First-principles data

Formula & Space group & Case & Theory & Longest Ra–X distance (X = first-shell neighbor) [Å] & Average Poisson strain [%] \\
\hline
RaAlInTe4 & I222 & +1.2% uniaxial strain along [100] & hybrid DFT (HSE06) & 3.734 & -0.313 \\